Calculated properties

## non-crystalline In–Ga–Zn oxide with [In]:[Ga]:[Zn] = 4:2:3, 12 O atoms (those within 4 Å of the defect) at an O vacancy (charge 0; the missing O was bonded to 2 In and 1 Zn; nearest metals In at 1.8 Å, Zn at 2.0 Å, In at 2.1 Å, In at 3.5 Å and Ga at 3.5 Å)
r²SCAN results
remark: not checked against measurements; a learned potential made the glass
mean initial-state O 1s binding-energy shift (relative to the same atoms without the defect): 0.02 eV

## a-In-Zn-O (cation ratio In:Zn = 1:3), O atom (neighbours Zn at 1.94 Å (which has 4 O), Zn at 1.96 Å (4 O), Zn at 2.01 Å (4 O), Zn at 2.01 Å (3 O); 2.4 Å from the defect) at an O vacancy (charge 0; the missing O was bonded to 2 In and 1 Zn; nearest metals Zn at 1.2 Å, In at 1.9 Å, In at 2.1 Å, Zn at 3.2 Å and Zn at 3.4 Å)
HSE06 ΔSCF on r2SCAN geometries results
remark: not checked against measurements; a learned potential made the glass
core-level O 1s binding-energy shift (relative to its element's mean in the defect-free film): 0.19 eV

## anatase TiO2, He hopping between interstitial positions, path: the lowest for long-range travel, charge 0
HSE06 results
remark: not checked against measurements
lowest principal value of the saddle's elastic dipole less the ground state's orientation average (positive if it expands the crystal): -1.5 eV
middle principal value of the saddle's elastic dipole less the ground state's orientation average (positive if it expands the crystal): 2.3 eV
highest principal value of the saddle's elastic dipole less the ground state's orientation average (positive if it expands the crystal): 2.6 eV

## non-crystalline In–Ga–Zn oxide with [In]:[Ga]:[Zn] = 2:1:3, Zn atom (with a share of the trapped electrons; neighbours O at 2.00, 2.02 and 2.03 Å; nearest metal In at 2.58 Å; 2.36 Å from the defect) at interstitial H (charge -1; as a hydroxyl; nearest metals Zn at 2.4 Å, Ga at 2.4 Å, Zn at 2.4 Å, Zn at 2.7 Å and Ga at 3.1 Å)
LAK ΔSCF on r2SCAN geometries results
remark: not checked against measurements; a learned potential made the glass; it may ionize in a larger cell; metals trap two of the electrons, and in HSE06 such forms are almost never as stable as charge +1; without the cell's charged background, about 0.2 eV higher per unit of positive charge
core-level Zn 2p binding-energy shift (relative to its element's mean in the defect-free film): -0.35 eV